{"formula": "Cs2TiPCl", "sg": "P-6m2", "xc": "DFT-r2SCAN", "lattice parameter along the a axis [Å]": 4.297, "lattice constant c [Å]": 11.65, "crystal density [g/cc]": 3.389, "mean nearest-neighbor separation [Å]": 3.027}
{"formula": "ZrIr4Zn", "sg": "F-43m", "case": "P = 4.5 GPa", "xc": "DFT (LDA)", "lattice parameter along the a axis [Å]": 7.209, "crystal density [g/cc]": 16.41, "mean nearest-neighbor separation [Å]": 2.688, "minimum first-shell distance around Zn [Å]": 2.988, "d_max from Zn to its first coordination shell [Å]": 3.122, "relative volume change [%]": -1.601}